First-principles data

| Compound | Symmetry | Theory | Result |
|---|---|---|---|
| PbB₂ZrS₃O₃ | P1, no. 1 | PBEsol | transverse speed of sound in a polycrystal 2.313 km/s; elastic Debye temperature 298.5 K |
| Ga₂In₃P₂As₃ | R3m, no. 160 | MACE-MPA-0 (machine-learned potential) | formation energy -0.3 eV per atom |
| Zr₃S₃Se₂Te | R3, no. 146 | HSE06+D3(BJ) | lowest optical phonon at the zone centre (negative if imaginary) 71.71 cm⁻¹ |
| Li₂Na₂K₄TeSe₃ | Fmm2, no. 42 | r2SCAN | density 2.835 g/cm³; mean distance to the nearest neighbour 3.001 Å; lattice constant a 9.442 Å; lattice constant b 9.476 Å; lattice constant c 15.21 Å; mean distance from Te to its 4 nearest neighbours 2.960 Å |